Simulation summary

a-HfO2 with OH at 6.7 per 100 Å², recoil ejection of Hf(OH) from the surface, Hf(OH) launched outward along the surface normal with 21.96 eV, all its atoms at one velocity, 5 Hf-O surface bonds, Hf 3.64 Å below the highest atom, 1.19 nm² cell at 0 K, single run, the outgoing fragment being the kicked atoms with any ligands still hanging on, minus any that broke away by r²SCAN molecular dynamics (remark: may be off, as the trajectory didn't conserve energy well; a learned potential made the glass) -> surface-normal kinetic energy of the escaping fragment at 11.8 fs 20.09 eV, surface-normal kinetic energy of the escaping fragment at 23.8 fs 16.78 eV, surface-normal kinetic energy of the escaping fragment at 35.8 fs 13.59 eV, surface-normal kinetic energy of the escaping fragment at 50.8 fs 10.64 eV, surface-normal kinetic energy of the escaping fragment at 65.8 fs 9.50 eV, surface-normal kinetic energy of the escaping fragment at 83.31 fs 7.89 eV
initially bare Mo(110), then modified (added H: 3.6 per nm²), recoil ejection of MoH from the surface, kick along the outward normal to the group MoH as a whole with ligands that it shared with its neighbours, which has 10 Mo-Mo and 2 H-Mo bonds to the surface and whose Mo lies 1.07 Å below the highest atom, 0.84 nm² cell at 0 K, one trajectory after a recoil of 8.011 eV, the departing fragment being the kicked atoms with any ligands that hung on them, less any that have broken away by r²SCAN molecular dynamics -> surface-normal kinetic energy of the escaping fragment at 143.49 fs 0.80 eV, surface-normal kinetic energy of the escaping fragment at 189.5 fs 0.44 eV, surface-normal kinetic energy of the escaping fragment at 242.23 fs 0.31 eV
monolayer of MoS2, then modified (S replaced by 2 O: 8.6 per nm²), recoil ejection of MoO from the surface, outward-normal kick to the whole MoO group incl. shared ligands, 3 Mo-S, 3 Mo-O and 1 O-Mo bonds to the surface, Mo 3.35 Å below the highest atom, 1.40 nm² cell, 0 K, one trajectory, 11.96 eV recoil, departing fragment = kicked atoms plus ligands that stayed on them, minus any that broke away by r²SCAN molecular dynamics -> surface-normal kinetic energy of the escaping fragment at 13.24 fs 9.60 eV, surface-normal kinetic energy of the escaping fragment at 24.29 fs 7.87 eV, surface-normal kinetic energy of the escaping fragment at 39.13 fs 6.79 eV, surface-normal kinetic energy of the escaping fragment at 55.26 fs 5.18 eV, surface-normal kinetic energy of the escaping fragment at 71.91 fs 3.63 eV, surface-normal kinetic energy of the escaping fragment at 95.89 fs 2.25 eV
Si0.5Ge0.5(100)-(2×1), with one H on each dimer atom, recoil ejection of SiH from the surface, kick 50° from the outward normal at a random open azimuth to the group SiH as a whole, which has 3 Si-Ge bonds to the surface and whose Si lies 1.47 Å below the highest atom, 1.22 nm² cell at 0 K, one trajectory after a recoil of 8.626 eV, the departing fragment being the kicked atoms with any ligands that hung on them, less any that have broken away by r²SCAN molecular dynamics -> surface-normal kinetic energy of the escaping fragment at 10.83 fs 2.98 eV, surface-normal kinetic energy of the escaping fragment at 23.6 fs 1.80 eV, surface-normal kinetic energy of the escaping fragment at 40.92 fs 0.91 eV, surface-normal kinetic energy of the escaping fragment at 62.96 fs 0.66 eV, surface-normal kinetic energy of the escaping fragment at 86.08 fs 0.73 eV, surface-normal kinetic energy of the escaping fragment at 110.96 fs 0.54 eV
H-covered Si(110) (one H on each first-layer Si) after incorporating 1.6 HF units per nm² of surface, recoil ejection of F from the surface, kick along the outward normal to the F atom, which has 1 F-Si bond to the surface and is outermost, 1.25 nm² cell at 0 K, one trajectory after a recoil of 5.33 eV, the departing fragment being the kicked atoms with any ligands that hung on them, less any that have broken away by r²SCAN molecular dynamics (remark: may be off, as the trajectory didn't conserve energy well) -> surface-normal kinetic energy of the escaping fragment at 7.59 fs 4.16 eV, surface-normal kinetic energy of the escaping fragment at 16.38 fs 2.26 eV, surface-normal kinetic energy of the escaping fragment at 31.38 fs 0.27 eV, surface-normal kinetic energy of the escaping fragment at 62.88 fs 1.04 eV, surface-normal kinetic energy of the escaping fragment at 109.38 fs 0.82 eV, surface-normal kinetic energy of the escaping fragment at 158.88 fs 0.12 eV
OH-terminated a-Al2O3, reconstructed, then dosed with HF at 5.4 nm⁻², recoil ejection of AlF2 from the surface, 10.2 eV kick of the AlF2 group as a whole away from the surface along its normal, attached through 2 Al-O and 1 Al-F bonds, Al 1.29 Å below the topmost atom, 1.11 nm² cell at 0 K, one trajectory, fragment = kicked atoms with any co-departing ligands, minus dropped ones by r²SCAN molecular dynamics (remark: may be off, as the trajectory didn't conserve energy well; a learned potential made the glass) -> surface-normal kinetic energy of the escaping fragment at 135.04 fs 1.08 eV, surface-normal kinetic energy of the escaping fragment at 165.04 fs 0.95 eV, surface-normal kinetic energy of the escaping fragment at 189.19 fs 1.36 eV, surface-normal kinetic energy of the escaping fragment at 221.09 fs 0.70 eV, surface-normal kinetic energy of the escaping fragment at 269.17 fs 0.26 eV